Computed values

When Ta4Sb [I4/m, #87] is calculated with DFT-r2SCAN, the theoretical energy gap is 0.00 eV.